First-principles data

We ran RPBE//rev-vdW-DF2 on the reaction cyclo[CCCHCHCH]* → CHCHCHCC* on Mo/N-terminated β-Mo2N(001) and found that its E_a from the adsorbed reactant is 1.26 eV. When a C atom (bonded to 3 H and Al, and to Ir of the surface) of intact adsorbed AlMeCl2 on bare Ir(111) surface (surface coverage 0.98 nm⁻²) is calculated with r²SCAN ΔSCF on r²SCAN+rVV10 geometries (remark: not checked against measurements), the core-level C 1s binding-energy shift (relative to C bonded to 3 H and Al in gaseous AlMeCl2, after adding the adsorbate-free surface's work function) is -1.25 eV, the initial-state part of the C 1s shift (relative to C bonded to 3 H and Al in gaseous AlMeCl2, after adding the adsorbate-free surface's work function) is 1.72 eV and the final-state (screening) part of the C 1s shift (relative to C bonded to 3 H and Al in gaseous AlMeCl2, after adding the adsorbate-free surface's work function) is -2.97 eV. When a surface Al atom (bonded to 3 O, and to N of the adsorbate; 0.3 Å above the adsorbate-free surface's top heavy atom) beside intact adsorbed aniline on bare α-Al2O3(0001) (coverage 0.73 per nm²) is calculated with r²SCAN ΔSCF on r²SCAN+rVV10 geometries (remark: its calibration, in a metal, may not carry over), the Al 2p3/2 XPS peak position on a binding-energy scale zeroed at the adsorbate-free surface's vacuum level and calibrated with one measured line is 78.43 eV. We ran PBE0-D3(BJ)//ωB97X-D3(BJ) on the gas-phase DI channel e⁻ + B(O)H → 2e⁻ + BO⁺ + H (remark: not checked against measurements) and found that its 0 K thermochemical threshold energy is 17.86 eV. When an H atom (neighbours Ga at 1.84 Å (which has 5 O); nearest O at 2.57 and 2.64 Å; H at 0.884 Å) at an O vacancy holding two H (charge +1; as H2; the missing O was bonded to 3 Ga; nearest metals Ga at 2.2 Å, Ga at 2.2 Å, Ga at 2.5 Å, In at 3.5 Å and Ga at 3.7 Å) in amorphous In-Ga oxide (In:Ga = 1:5) is calculated with HSE06 on r²SCAN geometries (remark: a learned potential made the glass; it may ionize in a larger cell; this form is never the stable one in HSE06), the s-orbital spin population in the atom's PAW sphere is 0.045 electrons. When gaseous BFBr2 (name: dibromofluoroborane) is calculated with CCSD(T)//ωB97X-D3(BJ), the VIE is 11.09 eV and the adiabatic ionisation energy is 10.79 eV. When a pair of neutral Nb and Rh atoms in vacuum (state: lowest found, energy reference: free atoms) is calculated with scalar-relativistic r²SCAN (remark: not checked against measurements), the energy relative to the separated atoms at R = 1.3 Å is 37.00 eV, the energy relative to the separated atoms at R = 1.4 Å is 20.03 eV, the energy relative to the separated atoms at R = 1.5 Å is 9.587 eV, the energy relative to the separated atoms at R = 1.6 Å is 3.254 eV, the energy relative to the separated atoms at R = 1.8 Å is -2.557 eV and the energy relative to the separated atoms at R = 2 Å is -4.020 eV. When Zn substituting for Al in w-AlN (lowest-energy configuration for each charge state) is calculated with DFT-HSE06 (remark: not checked against measurements), the change in defect formation energy at -1.5% volumetric strain under hydrostatic deformation, charge state 0 is 82 meV, the change in defect formation energy at +1.5% volumetric strain under hydrostatic deformation, charge state 0 is -84 meV, the change in defect formation energy at -2% biaxial strain in the (001) plane for charge state 0 is 266 meV, the change in defect formation energy at +2% biaxial strain in the (001) plane for charge state 0 is -261 meV, the formation enthalpy change of the defect in charge state 0 with uniaxial loading along [100] to -1% strain, preferred orientation is 46 meV and the formation enthalpy change of the defect in charge state 0 with uniaxial loading along [100] to +1% strain, preferred orientation is -48 meV. When Sn at a substitutional site paired with N at an interstitial site in diamond cubic Si in Fd-3m, no. 227 (q = 0, point group Cs) is calculated with RPBE at r²SCAN's lattice, the mean bond length d_N–Si from the defect N to its 3 nearest Si atoms (64-atom host supercell, 1×1×1 k-mesh) is 1.755 Å. We ran ωB97M-V//ωB97X-D3(BJ) on the gas-phase DI channel e⁻ + BClBr → 2e⁻ + BBr⁺ + Cl (remark: not checked against measurements) and found that its 0 K thermochemical threshold energy is 13.18 eV. When gaseous MoCpCl2 (name: dichloro(cyclopentadienyl)molybdenum) is calculated with PBE0-D3(BJ)//ωB97X-D3(BJ) (remark: the doublet is spin-contaminated, so the true gap may differ much), the E_elec(S = 1/2) − E_elec(S = 3/2) is 0.28 eV. When a pair of neutral Be and Sb atoms in vacuum (state: lowest found, energy reference: free atoms) is calculated with scalar-relativistic MP2 (remark: not checked against measurements), the energy relative to the separated atoms at R = 1.5 Å is 6.282 eV, the energy relative to the separated atoms at R = 1.6 Å is 3.744 eV, the energy relative to the separated atoms at R = 1.8 Å is 0.811 eV, the energy relative to the separated atoms at R = 2 Å is -0.154 eV and the energy relative to the separated atoms at R = 2.2 Å is -0.693 eV. When the reaction Co(tmeda)Cl* → CoCl* + tmeda* on Co/Si-terminated CoSi(100) precovered with 15.4 Si per nm² (1.56 nm² cell, tmeda: tetramethylethylenediamine) is calculated with harmonic transition-state theory on RPBE//rev-vdW-DF2 (remark: the surface itself rearranges; the layer rearranges into a higher form than its reference, and a lower one may exist; an adsorbed state may be short-lived; the saddle has no imaginary mode on a rigid slab; the layer is metastable; a lower path, on which other bonds change too, may exist; DFT didn't follow the whole path; the saddle is mainly another motion than the bond's breaking), the log10 of the site-normalized backward rate constant in s⁻¹ at unit coverages, 300 °C is 11.1. We ran PBEsol on r²SCAN geometries on Ni substituting for Mo in molybdenum silicide MoSi2 in I4/mmm, no. 139 (rich limits from the elemental reference phases or the onset of spontaneous vacancy formation, neglecting secondary compound phases) (remark: not checked against measurements; may not be converged with the cell's size) and found that its Ni impurity formation energy in the Mo-rich limit, referenced to bulk Ni is 2.12 eV and its Ni impurity formation energy in the Si-rich limit, referenced to bulk Ni is 0.32 eV. When Si-O scission by HF(aq) in Si(OH)3-OZr(OH)3 (Zr silicate cluster) (plus 3 explicit H2O, etchant conc. 1 M, proceeding associatively) is calculated with r²SCAN-D4/SMD//B3LYP-D4 (remark: this method missed its lab check; the change with temperature is unreliable; the metal has fewer neighbors than in many solids, so may react far more easily than its film; the metal may hold too few waters; forms with a further bridge, which can be much lower, were left out), the lg(k/s⁻¹) per bond from Eyring theory at 80 °C and c(etchant) = 1 mol/L is 2.9. When the transition state of the gas-phase protolysis RuCp2 + CH3OH → Ru(CH3O)Cp + CpH (singlet pathway) is calculated with ωB97X-D3(BJ), the bond-breaking Ru···C distance is 2.15 Å, the breaking-bond Ru-C MBO is 1.39, the bond-breaking H···O distance is 1.34 Å, the breaking-bond H-O MBO is 0.29, the forming Ru–O bond length is 2.07 Å and the Ru–O Mayer bond order (forming bond) is 0.46.